At the RPBE level, Ti3MoRuCo (P4mm) shows a density of states within about 0.2 eV of the Fermi level of 0.755 states/eV per atom, a spin polarisation near the Fermi level of -3.78 % and a largest spin moment on one atom of 0.618 μB.